Calculated properties

the transition state for the gas-phase protolysis reaction GeH4 + (CH3)2NNH2 → GeH3NHN(CH3)2 + H2 (singlet path) was studied in ωB97X-D3(BJ), where its forming H-H bond distance equals 1.19 angstrom and its Mayer bond order of the forming H-H bond equals 0.48.

Within ωB97X-D3(BJ), the transition state of the gas-phase oxidative addition Mo(EtCp)2 + H2 → MoH2(EtCp)2 (triplet path) is found to have an interatomic distance of the H–H bond undergoing cleavage of 1.30 angstrom, a breaking H···H Mayer bond order of 0.20, a d(Mo-H), shorter forming bond of 1.70 angstrom, a Mayer bond index of the shorter forming Mo–H bond of 0.72, a TS Mo-H distance (longer forming bond) of 1.71 angstrom and a Mayer bond order for the longer incipient Mo-H bond of 0.72.